Task: estimate the r2SCAN on r2SCAN+rVV10 geometries result for an N atom (in ClH7HfN3Si; bonded to 2 H and Hf; accepting an H bond from N) of the adsorbed product of the step Hf-N-H* + SiH2Cl2 → Hf-N-SiH2Cl* + HCl (earlier: HfCl4 binds at N-H and loses Cl as HCl, then NH3 replaces the grafted group's Cl with NH2, releasing HCl (three times)) on β-Si3N4(0001) slab terminated by 6.0 NH2 and 6.0 NH per square nanometer of surface (adsorbed at a surface density of 0.67 × 10¹⁴ per cm²) (remark: the product may have lower forms).
Answer: N Bader charge (ground state) -1.38 e, Bader charge on core-ionised N, counting the hole's positive charge -1.25 e and increase in the adsorbate's Bader electron population with the core hole (an overestimate of the charge transfer) 0.19